Calculated properties

Crystal & Symmetry & System & Theory & Calculated band gap E$_g$ [eV] & experimental value \\
\hline
Al$_3$InNP$_3$ & Cm & - & HSE06 hybrid DFT & 1.41 & - \\
LiInF4 & Cmmm & on the lattice of LiGaF4 & rSCAN & 5.59 & - \\
CaReBr5Cl & P1 & on the lattice of CaMnBr5Cl & r2SCAN+rVV10 & 1.46 & - \\
GeSi5C2 & Pmm2 & - & SCAN+rVV10 & 0.00 & - \\
FrAgCu$_2$Se$_2$ & C2/m & ε$_{biax}$ = -2% in the (010) plane & HSE06 hybrid DFT & 2.70 & - \\
Y$_2$GeC & R$\bar{3}$m & - & HSE06 hybrid DFT & 0.00 & - \\
Ti$_4$Pt$_4$PbSi$_3$ & I$\bar{4}$2m & - & SCAN & 1.13 & - \\
AlSb & F-43m & +1% uniaxial strain along [110] & RS-DDH & 1.57 & unstrained AlSb (zincblende, F-43m): band gap 1.62 eV \\